Formula, Space group, System, Theory, Remark, Result
ordered Hf0.4Zr0.6S2, C2/m, "2D sheet, 2 layers", PBE+D3(BJ), "doubtful: differences from other cells or methods may come from unequal k-meshes, smearings or other settings", directionally averaged hole effective mass (harmonic mean) 0.263 m0
AlSc2YN4, C2/m, -, DFT (PBE), -, directionally averaged hole effective mass (harmonic mean) 0.406 m0; Hill shear modulus 124.1 GPa; polycrystalline Young's modulus (Hill) 304.2 GPa; Voigt-Reuss-Hill Poisson ratio ν_VRH 0.226; polycrystalline longitudinal sound velocity 8.681 km/s
SnZrGe2O8, P-1, -, vdW-DF-cx, doubtful, directionally averaged hole effective mass (harmonic mean) 2.931 m0
ordered Cs0.25Rb0.75F, Pm-3m, -, AM05, doubtful, directionally averaged hole effective mass (harmonic mean) 1.599 m0
Al2YGdO6, R32, -, DFT (PBE), -, directionally averaged hole effective mass (harmonic mean) 0.953 m0; maximum local spin moment 6.778 μ_B; mixing energy relative to YAlO3 and GdAlO3 in the R-3c structure 0.889 meV atom⁻¹
Ag3BiSe3, R3c, -, LAK, -, directionally averaged hole effective mass (harmonic mean) 0.425 m0
In3Al3Sc2O12, R3, -, DFT (PBEsol), doubtful, directionally averaged hole effective mass (harmonic mean) 3.663 m0
MoW2S5Te, Cm, -, DFT (PBE), -, directionally averaged hole effective mass (harmonic mean) 0.785 m0
In2Cu3ScO6, C2/m, -, DFT (PBEsol), doubtful, directionally averaged hole effective mass (harmonic mean) 2.744 m0
Tl6Al4Ga2S3Se9, Cm, -, PBE+D3(BJ), -, directionally averaged hole effective mass (harmonic mean) 0.976 m0; mixing energy relative to Tl2Ga2SSe3 and Tl2Al2SSe3 in the P3m1 structure -5.634 meV atom⁻¹
ordered In0.5Ga0.5Te, P6_3mc, "2D sheet, 2 layers", PBE+D4, -, directionally averaged hole effective mass (harmonic mean) 1.263 m0
ReLi4NaO6, C2, -, DFT (PBEsol), doubtful, directionally averaged hole effective mass (harmonic mean) 2.648 m0